Computed values

With DFT-PBE, we obtain for Cd$_2$GeO$_8$SnZn$_2$ in Pmm2 a ΔH$_{mix}$ relative to CdZnSnO$_4$ (Pmma) and CdZnGeO$_4$ (Pmma) of 7.068 meV/atom.